Simulation summary

- Ir2NiW [Pmmm, no. 47]: DFT-r2SCAN mean Bader atomic volume of tungsten 12.5 Å³, mean Bader atomic volume of nickel 10.1 Å³, mean Bader atomic volume of iridium 16.2 Å³
- CrNb [Pm-3m, no. 221]: DFT-r2SCAN mean Bader atomic volume of niobium 15.9 Å³, mean Bader atomic volume of chromium 14.1 Å³
- ZrMnTe3 [P2_1/m, no. 11]: r2SCAN+rVV10 mean Bader atomic volume of manganese 13.9 Å³, mean Bader atomic volume of zirconium 15.4 Å³, mean Bader atomic volume of tellurium 34.8 Å³
- Zr3MgN [Pm-3m, no. 221]: DFT-r2SCAN mean Bader atomic volume of magnesium 6.7 Å³, mean Bader atomic volume of zirconium 23.9 Å³, mean Bader atomic volume of nitrogen 13.9 Å³
- CrMg2LaN4 [Pmn2_1, no. 31]: DFT-r2SCAN mean Bader atomic volume of lanthanum 20.7 Å³, mean Bader atomic volume of magnesium 5.4 Å³, mean Bader atomic volume of chromium 8.1 Å³, mean Bader atomic volume of nitrogen 17.8 Å³
- Ca2ErRuO6 [P21/c]: DFT-r2SCAN mean Bader atomic volume of calcium 11.8 Å³, mean Bader atomic volume of erbium 12.2 Å³, mean Bader atomic volume of ruthenium 9.7 Å³, mean Bader atomic volume of oxygen 13.4 Å³
- Ag2Pd4Sr [I4/mmm, no. 139]: DFT-r2SCAN mean Bader atomic volume of strontium 17.0 Å³, mean Bader atomic volume of palladium 19.3 Å³, mean Bader atomic volume of silver 17.1 Å³
- PbIn6Cl8 [R-3]: r2SCAN+rVV10 mean Bader atomic volume of lead 22.8 Å³, mean Bader atomic volume of indium 32.2 Å³, mean Bader atomic volume of chlorine 31.2 Å³